crystal, space group, system, method, remark, result
(010) monoclinic MgPt₂Si₂ surface, "C2/m, no. 12", slab thickness = 10.3 Å, HISS, -, DOS within ~0.2 eV of EF 0.278 states/eV per atom
Ti2RhN, R-3m, "(11-20) surface, 7.3 Å film", HISS, -, DOS within ~0.2 eV of EF 0.561 states/eV per atom
(110) tetragonal CrN₂TiW₂ surface, "P4mm, no. 99", slab thickness = 8.4 Å, r²SCAN+rVV10, -, DOS within ~0.2 eV of EF 0.378 states/eV per atom
(110) monoclinic Ca₂Cu₄Ga₂La surface, "C2/m, no. 12", slab thickness = 7.8 Å, DFT-PBEsol, -, DOS within ~0.2 eV of EF 0.700 states/eV per atom
(10-10) rhombohedral Co₂Ga₄IrNi surface, "R-3m, no. 166", slab thickness = 5.9 Å, DFT-PBEsol, -, DOS within ~0.2 eV of EF 0.525 states/eV per atom; spin polarization P close to the Fermi level -1.84 %; largest local magnetic moment (spin contribution) 0.658 Bohr magnetons
(001) monoclinic CuMg₃Sr surface, "P2₁/m, no. 11", slab thickness = 13.7 Å, DFT-r2SCAN, -, DOS within ~0.2 eV of EF 0.633 states/eV per atom
Mg2Au3Ag4, C2/m, -, DFT-HSE06, -, DOS within ~0.2 eV of EF 0.208 states/eV per atom
Pd2AuSn4, R-3m, "(10-11) surface, 7.5 Å film", optB88-vdW, -, DOS within ~0.2 eV of EF 0.379 states/eV per atom
Ti2TaNbC3, R3m, -, r²SCAN+SOC, -, DOS within ~0.2 eV of EF 0.525 states/eV per atom
tetragonal Al₄NbRu₅, "P4/mmm, no. 123", -, DFT-HSE06, -, DOS within ~0.2 eV of EF 0.418 states/eV per atom
trigonal Ir₂Pt, "P-3m1, no. 164", -, rev-vdW-DF2, -, DOS within ~0.2 eV of EF 1.191 states/eV per atom; mean carrier speed at the Fermi energy 4.778 10⁵ m/s
Ag₃Au₄La₂, -, "(001) surface slab, slab thickness of about 7 Å, indexed in the ordered cell, Au atoms nearest the surface replaced with Cu", DFT (LDA), -, DOS within ~0.2 eV of EF 0.670 states/eV per atom
Au4Cu4In, I4/m, "(100) surface, 8.0 Å film", HISS, doubtful, DOS within ~0.2 eV of EF 0.233 states/eV per atom
monoclinic MoSe₄V, "Pm, no. 6", -, r²SCAN+D3(BJ), -, DOS within ~0.2 eV of EF 0.570 states/eV per atom
monoclinic HfSSe₃Sn, "Pm, no. 6", "2D form, layer count 3", rVV10, -, DOS within ~0.2 eV of EF 0.188 states/eV per atom
(010) monoclinic Ge₂IrPt surface, "P2₁/m, no. 11", slab thickness = 3.7 Å, HISS, -, DOS within ~0.2 eV of EF 0.438 states/eV per atom
(110) Ga-III surface, -, slab thickness = 14.0 Å, PBEsol+D3, doubtful, DOS within ~0.2 eV of EF 0.438 states/eV per atom
Hf₂MgNi₂, -, "(100) surface slab, slab thickness of about 7 Å, indexed in the ordered cell, Hf atoms nearest the surface replaced with Ti", HISS, -, DOS within ~0.2 eV of EF 0.387 states/eV per atom; spin polarization P close to the Fermi level 34.16 %; largest local magnetic moment (spin contribution) 1.029 Bohr magnetons
Ni₃Sr₂, -, "(110) surface slab, ≈9 Å thick, Sr → La substitution at the outermost Sr sites", DFT-r2SCAN, -, DOS within ~0.2 eV of EF 0.628 states/eV per atom
(010) orthorhombic Al₂InIr₂NiTi₃ surface, "Amm2, no. 38", slab thickness = 12.5 Å, r²SCAN+rVV10, -, DOS within ~0.2 eV of EF 0.736 states/eV per atom
hexagonal B₂CaPt₆, "P6/mmm, no. 191", -, DFT-r2SCAN, -, DOS within ~0.2 eV of EF 0.285 states/eV per atom
(0001) hexagonal PtRh₃ surface, "P6₃/mmc, no. 194", slab thickness = 4.4 Å, DFT-PBEsol, doubtful, DOS within ~0.2 eV of EF 1.679 states/eV per atom
InZnZr₂, -, "(100) surface slab, thickness ≈ 11 Å, indexed as {110} in the underlying tetragonal cell", DFT-r2SCAN, -, DOS within ~0.2 eV of EF 0.912 states/eV per atom
(10-10) hexagonal HfMoSi surface, "P-62m, no. 189", slab thickness = 12.1 Å, r²SCAN+SOC, -, DOS within ~0.2 eV of EF 0.718 states/eV per atom
(101) tetragonal Au₅Cu₄Ge surface, "P4/mmm, no. 123", slab thickness = 12.2 Å, DFT-HSE06, -, DOS within ~0.2 eV of EF 0.223 states/eV per atom
(100) tetragonal CaGaInPd₂ surface, "P4/nmm, no. 129", slab thickness = 6.5 Å, HSEsol, -, DOS within ~0.2 eV of EF 0.316 states/eV per atom
(11-20) rhombohedral NSnY₂ surface, "R-3m, no. 166", slab thickness = 3.5 Å, DFT-PBEsol, -, DOS within ~0.2 eV of EF 0.434 states/eV per atom
(110) tetragonal InNiY₂ surface, "P4/mmm, no. 123", slab thickness = 12.0 Å, MGGAC, -, DOS within ~0.2 eV of EF 0.644 states/eV per atom
Ba2MgAu6Al, -, "(11-20) film, about 10 Å thick (on the ordered crystal's own axes), with Pt for the outermost Au", DFT-HSE06, -, DOS within ~0.2 eV of EF 0.255 states/eV per atom
monoclinic C₂Nb₂Ti, "C2/c, no. 15", -, WC, -, DOS within ~0.2 eV of EF 0.606 states/eV per atom
monoclinic C₄HfNbTi₂, "Cm, no. 8", -, GAM, -, DOS within ~0.2 eV of EF 0.254 states/eV per atom
Ga₃Mg₄Pt₂, -, "(100) surface slab, slab thickness of about 14 Å, indexed in the ordered cell, Mg atoms nearest the surface replaced with In", DFT-HSE06, -, DOS within ~0.2 eV of EF 0.222 states/eV per atom